Crystal, System, Functional, Remark, Result
amorphous ternary oxide containing indium and zinc in a mole ratio of 5 to 1, "In atom (bonded to 6 O at 2.05 to 2.28 Å), no defects, quench #6", HSE06 on r2SCAN geometries, "such values missed their lab check, which had only other elements; a learned potential made the glass", C_Q(¹¹⁵In) 196 MHz
reaction of adsorbed MoCl₅ with adsorbed SiCl₃ to adsorbed MoCl₄ and adsorbed SiCl₄ on Si-terminated hexagonal MoSi₂(101̄1), -, rev-vdW-DF2, the surface itself rearranges; further bonds break past the saddle, "molybdenum-chlorine distance in the activated complex (bond being broken) 3.83 angstrom; chlorine-silicon distance in the activated complex (bond being formed) 2.54 angstrom; imaginary frequency of the transition state (magnitude, rigid slab) 120 cm^-1; net adsorbate charge at the transition state from Bader analysis -2.30 e; ΔE_ZPE‡ for the forward reaction -0.03 eV"
surface reaction NH₃(ads) + Cl(ads) → NH₂(ads) + HCl(ads) on Al/Ru-terminated RuAl(110), -, harmonic transition-state theory on rev-vdW-DF2, this method missed its lab check on barriers, "log10 of the site-normalized forward rate constant in s⁻¹ at unit coverages, 200 °C -3.4; log10 of the site-normalized forward rate constant in s⁻¹ at unit coverages, 300 °C -0.6; log10 of the site-normalized forward rate constant in s⁻¹ at unit coverages, 400 °C 1.4; log₁₀(k_−1/s⁻¹), reverse step, per site with θ = 1 for each reacting adsorbate, T = 300 °C 11.0"
"*Mo(CH₂CHCHCH₂)₃ → *Mo(CH₂CHCHCH₂)₂(CH₂CHCHCH) + *H on CH₂CHCHCH₂*-precovered Mo(110), 1.7 CH₂CHCHCH₂* nm⁻²", in-plane cell area 1.75 nm², harmonic transition-state theory on optB88-vdW//rev-vdW-DF2, "the same calculation in rev-vdW-DF2 missed its lab check on clean surfaces' barriers; any barrier to entering the layer is left out; may be too fast, as any rise to the separated fragments isn't counted", "log10 γ (reaction probability per gas-phase collision with the surface, no blocking by the layer, 300 °C) 0.0"